Computed values

Task: estimate the r²SCAN result for Cu$_2$CdSiSe$_4$ (space group I-42m, tetragonal).
Answer: hole polaron mass 0.86 m_e